Calculated properties

## AlGa3N2P2 (Cm), -0.8% uniaxial strain along [010]
r²SCAN results
volume: 15 Å³ per atom

## cobalt nickel silicide (CoNi3Si8) (P4/mmm), +3.38% shear strain between [110] and [001]
DFT-LDA results
average nearest-neighbor distance ⟨d_NN⟩: 2.281 Å
shortest Si–X distance (X in the first shell): 2.278 Å
longest Si bond length in the first coordination shell: 2.715 Å